Calculated properties

At the MACE-MPA-0 (machine-learned potential) level, a two-dimensional structure of Bi₅SbSeTe₈ (uniaxial strain of +1.5% parallel to the shortest primitive vector, no Poisson relaxation) shows a strain energy Es of 1.148 meV atom⁻¹ and an in-plane uniaxial stress (+ tensile, − compressive) of 0.733 N/m.
According to DFT-r2SCAN, Ge₂Sb₂Se₂Te₃ (space group Cm) (+1.5% axial strain in the [100] direction) has a strain energy Es of 0.737 meV atom⁻¹ and an axial stress under uniaxial loading (tensile positive) of 0.560 GPa.